First-principles data

Within r2SCAN meta-GGA, interstitial H in amorphous In-Ga oxide (In:Ga = 2:1) (charge -1, with H bonded to In at 1.79 Å, In at 2.27 Å, and 2.51 Å from the nearest O) (remark: a learned potential made the glass; this method's wavenumbers just missed their lab check) is found to have a largest harmonic wavenumber of the hydrogen vibrations of 1571 cm⁻¹ and a Bader charge on H of -0.42 e. An O atom (bonded to 1 In, 2 Ga and 1 Zn; 3.01 Å from the defect) at interstitial H (charge +1; as a hydroxyl; nearest metals Ga at 2.4 Å, Ga at 2.7 Å, Zn at 2.7 Å, Ga at 2.8 Å and Ga at 3.2 Å) in amorphous form of InGaZnO4 was studied in LAK on r2SCAN geometries (remark: such values missed their lab check; a learned potential made the glass; includes a lasting rearrangement of the glass), where its C_Q(¹⁷O) equals -2.76 MHz. Within r2SCAN+rVV10, the reaction MoO2Cl2 → MoO2Cl* + Cl* at a full inhibitor layer of aniline (bound by aniline → C6H6N* + ½ H2; 2.6 per nm²) on bare molybdenum(110) (slab cell with a surface area of 1.54 nm²) (remark: not checked against measurements) is found to have a reaction energy from the separated reactants to the adsorbed products of -0.43 eV. A surface Si atom (bonded to 4 Ni and Si, and to O of the adsorbate; level with the adsorbate-free surface's top heavy atom) beside reacted MoOCl4 (split into Cl3MoO (on Ni and Si) and Cl (on Si)) on bare, unpassivated NiSi(010) (space group No. 62, Pnma setting, b shortest) (areal coverage of 0.89 per square nanometer) was studied in PBEsol ΔSCF on r2SCAN+rVV10 geometries (remark: its lab check passed, but had no case like this; the thin slab distorts; the surface is metastable, as it has a lower form; other products may be lower), where its Si 2p3/2 BE (vs. EF, one-point calibration to experiment) equals 99.98 eV and its XPS chemical shift of Si 2p3/2 from the substrate component equals 0.22 eV. Within CCSD(T)//ωB97X-D3(BJ), the gas-phase conversion of SiBr4 to SiBr3OCH3 via protonolysis by CH3OH with release of HBr (remark: the same calculation in ωB97M-V missed its lab check on activation energies; its basis overbinds saddles with such heavy atoms, so the barrier is probably too low) is found to have a Δ‡H at 298 K (singlet PES, referenced to separated reactants) of 60.9 kJ/mol. The removal of one surface atom as IrF4(g) on F-covered Ir(111) at a coverage of 15.7 F atoms/nm², starting from the clean surface (A = 0.76 nm² per surface cell) was studied in RPBE//r2SCAN+rVV10 (remark: not checked against measurements; an upper bound), where its ΔE_removal at the most favorable site found, with any ligands drawn from the surface equals 1.60 eV. Within r2SCAN+rVV10, lead-doped ZrO2, antipolar orthorhombic phase (Pbca), 3.12% of cation sites doped, 1.56% of oxygen sites vacant as compensation (zero stress, one Zr31PbO63 special quasirandom structure (SQS)) is found to have an effective coordination number of lead of 6.1, an average length of bonds to Pb of 2.432 Å, an effective coordination number of zirconium of 6.7, an average length of bonds to Zr of 2.147 Å, an effective coordination number of oxygen of 3.4 and an average length of bonds to O of 2.147 Å. Within rev-vdW-DF2//r2SCAN+rVV10, an inhibitor layer of isopropanol (bound by iPrOH → C3H7O* + ½ H2) on bare tungsten(110) (slab cell with a surface area of 1.48 nm²) (remark: r2SCAN+rVV10 missed its lab check on layers' densities and losses) is found to have a saturation density of molecules, until sites are exhausted or further molecules bind over 1.3 eV more weakly than the first of 4.0 molecules per nm². The reaction [C4H9S]* + Ru(EtCp)2 → EtCp* + [C4H9S]Ru(EtCp) (Ru(EtCp)2 = bis(ethylcyclopentadienyl)ruthenium) at a full inhibitor layer of butanethiol (bound by BuSH + OH* → C4H9S* + H2O; 2.7 per nm²) on non-crystalline TiO2 with 4.1 surface OH groups per square nanometer (at a gas pressure of 10 Pa, in a 1.46 nm² simulation cell) was studied in transition-state theory on HSE06-D3(BJ)//r2SCAN+rVV10 (remark: not checked against measurements; from a constrained structure, not a true saddle; one patch of a glass that a learned potential made; the constraint may raise the top; the products lie above the transition state; the separated products may be too high; with estimated vibrations), where its log10(r_net / s⁻¹) per site at 150 °C, competing reactions neglected equals -17.5, its log10(r_net / s⁻¹) per site at 250 °C, competing reactions neglected equals -14.3 and its log10(r_net / s⁻¹) per site at 350 °C, competing reactions neglected equals -12.3. Within PBEsol on r2SCAN geometries, the γ-line for a rigid shift of 1/3[-1-123] on the (11-22) plane of gallium nitride (GaN) [#186] (glide plane in the 1.02 Å interlayer gap) (remark: not checked against measurements) is found to have an unstable stacking fault energy γ_usf with relaxation only normal to the slip plane of 3202 mJ/m². CH3C* dissociation into CH3* and C* on the N/Ti-terminated TiN(100) surface was studied in harmonic transition-state theory on RPBE//rev-vdW-DF2, where its log₁₀ of the forward rate constant kf (s⁻¹) at 200 °C equals -4.0, its log₁₀ of the forward rate constant kf (s⁻¹) at 300 °C equals -1.0, its log₁₀ of the forward rate constant kf (s⁻¹) at 400 °C equals 1.2 and its log10 of the backward rate constant in site⁻¹ s⁻¹ at 300 °C and unit coverages equals 4.2. O on C's site next to a vacancy of C in 4H-SiC [P63mc] (4H polytype, charge -1, spin 1/2, on the hexagonal site of C and the quasi-cubic site of C, about Cs symmetry, nucleus: O with 3 Si at 1.81 to 1.85 Å, part of the defect, 2.83 Å from the atom with the most spin) was studied in DD-PBE0 on HSE06 geometries, where its ¹⁷O isotropic hyperfine coupling constant equals -73.6 MHz, its b(¹⁷O) in A∥ = a + 2b equals -1.38 MHz, its ¹⁷O quadrupolar coupling constant CQ equals 6.65 MHz and its Voronoi spin population of the atom equals 0.030 electrons. Within r2SCAN meta-GGA, Si-site B at the symmetric tilt grain boundary with (112) boundary plane and [1-10] tilt axis in C11b WSi2 (one segregated atom for every 0.82 nm² of boundary) (remark: not checked against measurements) is found to have a free-surface minus interface segregation energy per solute atom (Rice-Wang, negative = embrittling), with the most stable site on either fracture surface of 1.21 eV, a change in ideal work of separation per area, solute in its most stable free-surface site on either side of 0.24 J/m2 and a surface segregation energy from a substitutional site in bulk WSi2, solute at its most stable site on either fracture surface (negative if bound) of -0.29 eV. Within PBEsol + defect scattering theory, H(i) in zirconium silicide (ZrSi2) [#63] (remark: not checked against measurements) is found to have an average residual resistivity per at.% over crystal directions, dilute limit of 3.76 μΩ cm per at.%. Within DFT (PBEsol), polar orthorhombic (Pca21) ZrO2 with Mg on 3.12% of the cation sites and compensating vacancies on 1.56% of the O sites (zero stress, one Zr31MgO63 special quasirandom structure (SQS)) (remark: not checked against measurements) is found to have an ε∞ (mean) of 5.43. Within HSE06 (relaxed in HSE06), N on O's site in amorphous In-Zn oxide (In:Zn = 5:1) (mean over sites) (remark: a learned potential made the glass; not checked against measurements, and a related check on crystals missed; the sites that gave a value needn't be typical) is found to have an incorporation energy of ½N2 into the O vacancy (initial charge +2, final charge -1, Fermi energy at the CBM, negative if exothermic) of 2.07 eV and an incorporation energy of ½N2 into the O vacancy (initial charge 0, final charge -1, Fermi energy at the CBM, negative if exothermic) of 1.23 eV.